α-cristobalite SiO2(101) with 4.9 single silanols per nm², etch step (*O)3HfF + H2O(g) → (*O)2HfF(OH)···*OH (H2O adding across the Hf-O back bond; Hf in place of the reacting Si atom), 1.63 nm² cell / r2SCAN+rVV10 (remark: this method missed its lab check on barriers) / ΔE‡ relative to the adsorbed reactants 0.84 eV / saddle-point energy relative to the separated-reactant asymptote -0.32 eV / ΔE‡_rev 0.12 eV